Simulation summary

1. triclinic Al5SbP2As2 [#1]: r²SCAN hole conductivity effective mass (directional harmonic mean) 0.419 mₑ
2. YCuAs2 [P4/nmm], (100) surface, 5.8 Å film: GGA-PBEsol DOS within ~0.2 eV of EF 0.492 states/eV per atom